DFT results

Calculations on InGaAlAs3 [Cc] (on the lattice of InGaAlP3) with PBEsol (remark: doubtful) yield a static permittivity of 12.9.
With SevenNet-0 (machine-learned potential), we obtain for Li₄ZnN₂ [#166] an elastic constant C44 of 32.26 GPa, a Poisson's ratio (Hill average) of 0.258, a longitudinal speed of sound in a polycrystal of 6.639 km/s, a transverse speed of sound in a polycrystal of 3.791 km/s and an elastic Debye temperature of 572.1 K.
With PBEsol, we obtain for CsAlS₂ [#15] a transverse speed of sound in a polycrystal of 1.656 km/s and an elastic Debye temperature of 176.7 K.
With HSE06, we obtain for Sc₂Ni₃Pt [#166] a volume of 14.4 Å³/atom.
Calculations on B3N2Sb [P-4m2] with HSE06 yield a lowest optical phonon at the zone centre (negative if imaginary) of -179.1 cm⁻¹.
Calculations on BeZn4Se2Te3 [Cm] with r2SCAN+rVV10 yield a calculated band gap of 1.71 eV.
Calculations on Pb₃Sn₃Se₂Te₄ [#12] (-3% biaxial strain parallel to (010)) with r2SCAN (remark: doubtful: differences from other cells or methods may come from unequal k-meshes, smearings or other settings) yield a lowest optical phonon at the zone centre (negative if imaginary) of -47.50 cm⁻¹.
With PBEsol, we obtain for LiAgAl₂Se₃Te [#1] an energy of formation of -0.73 eV/atom.